Simulation summary

At the DFT-LDA level, rhombohedral YScIn₂N₄ (R-3m) shows a calculated band gap of 1.91 eV. At the DFT (PBE) level, monoclinic ordered Ta₀.₂₅Nb₀.₇₅C (C2/m) (under an applied pressure of 3 GPa) shows a volume of 11.2 Å³ per atom. At the PET-MAD-S 1.6+D3(BJ) (machine-learned potential) level, Nb4As3P (C2) (-1.6% biaxial strain in the (010) plane) shows an energy relative to the unstrained cell of 8.627 meV/atom and a mean in-plane stress, positive in tension of -5.163 GPa. At the DFT (PBE) level, 4H-ZnS (P63mc) (+3% biaxial strain in the (0001) plane) shows a hole mass (harmonic mean over directions) of 0.393 m_e, an energy relative to the unstrained cell of 14.93 meV/atom and a mean in-plane stress, positive in tension of 3.923 GPa. In experiments on unstrained ZnS (phase not stated), the hole mass is 0.59 m_e.